Computed values

| formula | symmetry | theory | D(EF) [per eV per atom] |
|---|---|---|---|
| tetragonal BaRuGa₂Al | P4/mmm | r2SCAN meta-GGA | 0.51 |
| rhombohedral Zr₂NbMoC₄ | R3m | r2SCAN meta-GGA | 0.28 |
| Cu2AuSn4 | R-3m | r2SCAN meta-GGA | 0.34 |
| orthorhombic ScPt₂Sn | Pmmn | r2SCAN meta-GGA | 0.50 |
| orthorhombic Ca₂Ag₄Al₅ | Immm | r2SCAN meta-GGA | 0.32 |
| orthorhombic CsCdZnF₆ | Imma | r2SCAN meta-GGA | 0.25 |
| cubic CuTi₄S₈ | F4̄3m | r2SCAN meta-GGA | 0.44 |
| orthorhombic TiAuSi | Pnma | r2SCAN meta-GGA | 0.61 |